DFT results

MoNi9Bi2 in P4/mmm by MACE-MPA-0 (machine-learned potential) -> elastic constant C44 51.58 GPa, Poisson's ratio (Hill average) 0.329, longitudinal speed of sound in a polycrystal 4.536 km/s, transverse speed of sound in a polycrystal 2.290 km/s, elastic Debye temperature 323.0 K
Au2GeSe3 in Cmc21 by HSE -> calculated smallest direct gap 1.773 eV
WHfO5 in C2/m, #12, +1% strain applied along the [001] axis by r²SCAN -> lattice constant a 7.696 Å, lattice constant b 7.792 Å, lattice constant c 6.914 Å, density 7.447 g/cm³, mean distance to the nearest neighbour 1.887 Å, shortest distance from O to its first shell of neighbours 1.846 Å
Hf4CrCN4 in I4mm by GGA-PBEsol -> density of states within about 0.2 eV of the Fermi level 0.286 states/eV per atom, spin polarisation near the Fermi level 9.35 %, largest spin moment on one atom 2.652 μB
Al2PtCo3Ir2 in Pmmm, #47, biaxial ε_∥ = +0.5%, (001) plane by PET-OMat-S (machine-learned potential) -> volume 13 Å³ per atom
PbRbCl3 in R-3, #148 by HSE -> volume 37 Å³ per atom
AgPdZrMg in F-43m, #216 by RPA@r²SCAN (remark: doubtful: it includes the strain energy of another functional's geometry) -> formation energy -0.4 eV per atom
YRh2Al2 in I4/mmm by GGA-PBEsol -> density of states within about 0.2 eV of the Fermi level 0.500 states/eV per atom, shear modulus (Hill average) 27.46 GPa, Young's modulus (Hill average) 77.00 GPa, elastic constant C11 148.4 GPa, elastic constant C12 109.7 GPa, elastic constant C13 126.2 GPa
W2CoPt9 in P4/mmm by PET-OMat-S (machine-learned potential) -> bulk modulus 238 GPa
SnPb3MgSe5 in R3m, #160 by MACE-MPA-0 (machine-learned potential) -> bulk modulus 47 GPa
Pd6SiSb in P4/mmm, #123 by GGA-PBEsol -> formation energy -0.4 eV per atom
CoAl7MoTa2 in Cm, #8 by r²SCAN -> density 7.081 g/cm³, mean distance to the nearest neighbour 2.630 Å, lattice constant a 9.261 Å, lattice constant b 3.701 Å, lattice constant c 9.952 Å, β of the conventional cell 104.0 °
Mg2SiS4 in P-3m1, #164 by AM05 -> formation energy -1.1 eV per atom
SrSi4O9 in C2, #5 by GGA-PBEsol -> electron effective mass 0.51 electron masses
ZrSi6C3Ge4 in Imm2, #44 by PET-OMAD-S (machine-learned potential) -> volume 16 Å³ per atom
NdNaSe2 in R-3m, #166 by GGA-PBEsol -> formation energy -1.6 eV per atom